Computed values

Within a search for surface states (r2SCAN+rVV10), sulvanite-type Cu3VTe4 in P-43m is found to have a calculated extension of empty surface states into the gap from the conduction band edge of 0.15 eV, a calculated extent of occupied surface states into the band gap of 0.00 eV and a calculated energy range of the band gap covered by surface states of 0.15 eV. Within a search for surface states (r2SCAN), Ga<sub>2</sub>Cu<sub>2</sub>Te<sub>3</sub>S in #5 (remark: may differ on a face or cut of like energy) is found to have a calculated extension of empty surface states into the gap from the conduction band edge of 0.00 eV, a calculated extent of occupied surface states into the band gap of 0.00 eV and a calculated energy range of the band gap covered by surface states of 0.00 eV. GaAgTeSe in #24 was studied in a search for surface states (r2SCAN) (remark: may differ on a face or cut of like energy), where its calculated extension of empty surface states into the gap from the conduction band edge equals 0.00 eV, its calculated extent of occupied surface states into the band gap equals 0.00 eV and its calculated energy range of the band gap covered by surface states equals 0.00 eV. InAsSe in #62 was studied in a search for surface states (r2SCAN+rVV10), where its calculated extension of empty surface states into the gap from the conduction band edge equals 0.00 eV, its calculated extent of occupied surface states into the band gap equals 0.00 eV and its calculated energy range of the band gap covered by surface states equals 0.00 eV. tetragonal Ruddlesden-Popper Hf<sub>2</sub>Sr<sub>3</sub>O<sub>7</sub> in #139 was studied in a search for surface states (r2SCAN), where its calculated extension of empty surface states into the gap from the conduction band edge equals 0.43 eV, its calculated extent of occupied surface states into the band gap equals 0.00 eV and its calculated energy range of the band gap covered by surface states equals 0.43 eV. SnGa<sub>2</sub>MgN<sub>4</sub> in #121 was studied in a search for surface states (r2SCAN) (remark: may differ on a face or cut of like energy), where its calculated extension of empty surface states into the gap from the conduction band edge equals 0.17 eV, its calculated extent of occupied surface states into the band gap equals 0.28 eV and its calculated energy range of the band gap covered by surface states equals 0.45 eV. Within a search for surface states (r2SCAN), cubic BaSnO3 in Pm-3m is found to have a calculated extension of empty surface states into the gap from the conduction band edge of 0.74 eV, a calculated extent of occupied surface states into the band gap of 0.33 eV and a calculated energy range of the band gap covered by surface states of 1.07 eV. Within a search for surface states (r2SCAN+rVV10), AgAsS2 in R-3 (remark: may differ on a face or cut of like energy) is found to have a calculated extension of empty surface states into the gap from the conduction band edge of 0.00 eV, a calculated extent of occupied surface states into the band gap of 0.18 eV and a calculated energy range of the band gap covered by surface states of 0.18 eV. Ga<sub>2</sub>GeS<sub>4</sub> in #12 was studied in a search for surface states (r2SCAN) (remark: a learned potential puts a cut that couldn't be used 0.13 J/m² lower; the crystal distorts in a learned potential), where its calculated extension of empty surface states into the gap from the conduction band edge equals 0.00 eV, its calculated extent of occupied surface states into the band gap equals 0.00 eV and its calculated energy range of the band gap covered by surface states equals 0.00 eV. BeZn<sub>3</sub>S<sub>4</sub> in #121 was studied in a search for surface states (r2SCAN) (remark: may differ on a face or cut of like energy), where its calculated extension of empty surface states into the gap from the conduction band edge equals 0.01 eV, its calculated extent of occupied surface states into the band gap equals 0.04 eV and its calculated energy range of the band gap covered by surface states equals 0.05 eV. CdBa<sub>2</sub>Te<sub>3</sub> in #62 was studied in a search for surface states (r2SCAN+rVV10) (remark: may differ on a face or cut of like energy), where its calculated extension of empty surface states into the gap from the conduction band edge equals 0.00 eV, its calculated extent of occupied surface states into the band gap equals 0.10 eV and its calculated energy range of the band gap covered by surface states equals 0.10 eV. Zn<sub>3</sub>MgO<sub>4</sub> in #8 was studied in a search for surface states (r2SCAN) (remark: may differ on a face or cut of like energy), where its calculated extension of empty surface states into the gap from the conduction band edge equals 0.00 eV, its calculated extent of occupied surface states into the band gap equals 0.22 eV and its calculated energy range of the band gap covered by surface states equals 0.22 eV. Within a search for surface states (r2SCAN), GaInCu<sub>2</sub>Te<sub>4</sub> in #82 (remark: may differ on a face or cut of like energy) is found to have a calculated extension of empty surface states into the gap from the conduction band edge of 0.00 eV, a calculated extent of occupied surface states into the band gap of 0.00 eV and a calculated energy range of the band gap covered by surface states of 0.00 eV. GaAlAsP in R3m was studied in a search for surface states (r2SCAN) (remark: may differ on a face or cut of like energy), where its calculated extension of empty surface states into the gap from the conduction band edge equals 0.35 eV, its calculated extent of occupied surface states into the band gap equals 0.00 eV and its calculated energy range of the band gap covered by surface states equals 0.35 eV. Within a search for surface states (r2SCAN+rVV10), MgAg<sub>2</sub>GeO<sub>4</sub> in #82 (remark: a learned potential puts a cut that couldn't be used 0.09 J/m² lower) is found to have a calculated extension of empty surface states into the gap from the conduction band edge of 0.00 eV, a calculated extent of occupied surface states into the band gap of 0.40 eV and a calculated energy range of the band gap covered by surface states of 0.40 eV. Zn<sub>2</sub>GeSiN<sub>4</sub> in #4 was studied in a search for surface states (r2SCAN), where its calculated extension of empty surface states into the gap from the conduction band edge equals 0.37 eV, its calculated extent of occupied surface states into the band gap equals 0.22 eV and its calculated energy range of the band gap covered by surface states equals 0.59 eV. Within a search for surface states (r2SCAN), Sn3GeO8 in Immm (remark: may differ on a face or cut of like energy) is found to have a calculated extension of empty surface states into the gap from the conduction band edge of 0.00 eV, a calculated extent of occupied surface states into the band gap of 0.37 eV and a calculated energy range of the band gap covered by surface states of 0.37 eV. Nd<sub>4</sub>Sr<sub>3</sub>O<sub>9</sub> in #9 was studied in a search for surface states (r2SCAN) (remark: 4f levels left out), where its calculated extension of empty surface states into the gap from the conduction band edge equals 1.88 eV, its calculated extent of occupied surface states into the band gap equals 0.35 eV and its calculated energy range of the band gap covered by surface states equals 2.23 eV. CdCu<sub>2</sub>GeTe<sub>2</sub>S<sub>2</sub> in #5 was studied in a search for surface states (r2SCAN+rVV10) (remark: a narrow gap among heavy atoms, without spin-orbit coupling), where its calculated extension of empty surface states into the gap from the conduction band edge equals 0.00 eV, its calculated extent of occupied surface states into the band gap equals 0.00 eV and its calculated energy range of the band gap covered by surface states equals 0.00 eV. Al<sub>2</sub>Cu<sub>2</sub>Te<sub>3</sub>Se in #5 was studied in a search for surface states (r2SCAN+rVV10) (remark: may differ on a face or cut of like energy), where its calculated extension of empty surface states into the gap from the conduction band edge equals 0.35 eV, its calculated extent of occupied surface states into the band gap equals 0.00 eV and its calculated energy range of the band gap covered by surface states equals 0.35 eV. Ag2ZnSiS4 in Pc was studied in a search for surface states (r2SCAN), where its calculated extension of empty surface states into the gap from the conduction band edge equals 0.00 eV, its calculated extent of occupied surface states into the band gap equals 0.07 eV and its calculated energy range of the band gap covered by surface states equals 0.07 eV. Within a search for surface states (r2SCAN), SnZnSbP in #9 (remark: may differ on a face or cut of like energy; a learned potential puts a cut that couldn't be used 0.07 J/m² lower) is found to have a calculated extension of empty surface states into the gap from the conduction band edge of 0.15 eV, a calculated extent of occupied surface states into the band gap of 0.00 eV and a calculated energy range of the band gap covered by surface states of 0.15 eV. NbScDy<sub>2</sub>O<sub>7</sub> in #74 was studied in a search for surface states (r2SCAN) (remark: the crystal distorts in a learned potential; 4f levels left out), where its calculated extension of empty surface states into the gap from the conduction band edge equals 0.00 eV, its calculated extent of occupied surface states into the band gap equals 0.11 eV and its calculated energy range of the band gap covered by surface states equals 0.11 eV. Within a search for surface states (r2SCAN+rVV10), AgAlTe2 in I-42d (remark: may differ on a face or cut of like energy) is found to have a calculated extension of empty surface states into the gap from the conduction band edge of 0.03 eV, a calculated extent of occupied surface states into the band gap of 0.00 eV and a calculated energy range of the band gap covered by surface states of 0.03 eV.